Computed values

At the RPBE//r2SCAN+rVV10 level, the removal of one surface atom as Zr(g) on ZrN (100) surface, bare before adsorption, with 9.5 × 10¹⁴ H atoms/cm² adsorbed (0.84 nm² cell) (remark: not checked against measurements; an upper bound) shows an E_rem, lowest value among the sites found, any ligands sourced from the surface of 9.51 eV.

At the rev-vdW-DF2//r2SCAN+rVV10 level, the removal of one surface atom as TiF4(g) on initially bare anatase TiO2(001), after adsorbing 3.1 HF per nm² (1.28 nm² cell) (remark: not checked against measurements; a rebuilt layer, which a real surface needn't reach; an upper bound; the starting surface has a lower form) shows an E_rem, lowest value among the sites found, any ligands sourced from the surface of 5.53 eV.

According to RPBE//r2SCAN+rVV10, the removal of one surface atom as AuCl(g) on initially clean Au(100) after adsorption of 8.9 Cl atoms per nm² (1.34 nm² cell) (remark: not checked against measurements; a rebuilt layer, which a real surface needn't reach; an upper bound) has an E_rem, lowest value among the sites found, any ligands sourced from the surface of 0.51 eV.

At the r2SCAN+rVV10 level, the removal of one surface atom as ZrF4(g) on bare m-ZrO2(001) + 11.2 HF(ads)/nm² in a rearranged geometry (1.07 nm² cell) (remark: not checked against measurements; a rebuilt layer, which a real surface needn't reach; an upper bound) shows an E_rem, lowest value among the sites found, any ligands sourced from the surface of 5.43 eV.

According to rev-vdW-DF2//r2SCAN+rVV10, the removal of one surface atom as SiCl(g) on Si(111)–OH (one OH per topmost Si) after Cl substitution at 5.2 sites per nm² (1.15 nm² cell) (remark: not checked against measurements; an upper bound) has an E_rem, lowest value among the sites found, any ligands sourced from the surface of 5.64 eV.

At the rev-vdW-DF2//r2SCAN+rVV10 level, the removal of one surface atom as SrCl2(g) on tetragonal SrTiO3(001) with a TiO2 top layer, initially bare, after 7.4 HCl per nm² are adsorbed (1.21 nm² cell) (remark: not checked against measurements; a rebuilt layer, which a real surface needn't reach; an upper bound) shows an E_rem, lowest value among the sites found, any ligands sourced from the surface of 3.53 eV.

At the HSE06//r2SCAN+rVV10 level, the removal of one surface atom as SiF4(g) on restructured a-Si3N4 bearing F and NH, with 5.2 N nm⁻² each replaced by 3 F (1.16 nm² cell) (remark: not checked against measurements; a rebuilt layer, which a real surface needn't reach; an upper bound; one patch of a glass that a learned potential made) shows an E_rem, lowest value among the sites found, any ligands sourced from the surface of 1.95 eV.

According to rev-vdW-DF2//r2SCAN+rVV10, the removal of one surface atom as CF(g) on diamond(100)-(2×1), with one H on each dimer atom, after replacing 15.8 H per nm² by F (1.01 nm² cell) (remark: not checked against measurements; an upper bound) has an E_rem, lowest value among the sites found, any ligands sourced from the surface of 8.46 eV.

According to rev-vdW-DF2//r2SCAN+rVV10, the removal of one surface atom as PF3(g) on InP (110) surface, bare before adsorption, with 20.4 × 10¹⁴ F atoms/cm² adsorbed (1.47 nm² cell) (remark: not checked against measurements; a rebuilt layer, which a real surface needn't reach; an upper bound) has an E_rem, lowest value among the sites found, any ligands sourced from the surface of 0.20 eV.

At the rev-vdW-DF2//r2SCAN+rVV10 level, the removal of one surface atom as Mo(g) on initially bare Mo(211), after adsorbing 6.2 Br per nm² (0.97 nm² cell) (remark: not checked against measurements; an upper bound; r2SCAN+rVV10's magnetism here may be an artefact) shows an E_rem, lowest value among the sites found, any ligands sourced from the surface of 7.49 eV.

According to RPBE//r2SCAN+rVV10, the removal of one surface atom as GeO(g) on Ge(100)-(2×1) + 1 H per dimer atom + 3.1 O/nm² (1.28 nm² cell) (remark: not checked against measurements; a rebuilt layer, which a real surface needn't reach; an upper bound) has an E_rem, lowest value among the sites found, any ligands sourced from the surface of 2.98 eV.

According to RPBE//r2SCAN+rVV10, the removal of one surface atom as SiH4(g) on monolayer-H-terminated 4H-SiC(000-1), one H per surface C atom, after adsorbing 6.1 H per nm² (0.98 nm² cell) (remark: not checked against measurements; a rebuilt layer, which a real surface needn't reach; an upper bound; on the hexagonally stacked one of this polytype's two terraces) has an E_rem, lowest value among the sites found, any ligands sourced from the surface of 3.33 eV.